First-principles data

Q: What does r2SCAN give for Ir₃TmB₂ (P6/mmm)?
A: The bare plasma frequency ωpl is 4.30 eV, the Fermi-surface rms average of vF is 5.84 ×10⁵ m/s, the bulk resistivity × electron mean free path is 16.6 ×10⁻¹⁶ Ω m², the lowest free-carrier plasma energy is 3.29 eV, the Drude plasma energy (maximum over directions) is 5.82 eV and the product of resistivity and electron mean free path along the most favourable axis is 9.70 ×10⁻¹⁶ Ω m².

Q: What does r2SCAN+rVV10 give for VMnSe₄ (P2/m)?
A: The bare plasma frequency ωpl is 2.25 eV, the Fermi-surface rms average of vF is 3.32 ×10⁵ m/s, the bulk resistivity × electron mean free path is 35.4 ×10⁻¹⁶ Ω m², the lowest free-carrier plasma energy is 1.79 eV, the Drude plasma energy (maximum over directions) is 2.53 eV and the product of resistivity and electron mean free path along the most favourable axis is 27.9 ×10⁻¹⁶ Ω m².